crystal, case, theory, electron affinity [eV], measured
B4 MgO(10-10) surface, 5.7 Å thick film, HSE03, 2.4, MgO (Fm-3m): electron affinity 1 eV
hafnon (HfSiO4), "(110)-oriented surface, 9.3 Å thick film", DFT (PBE), 3.4, -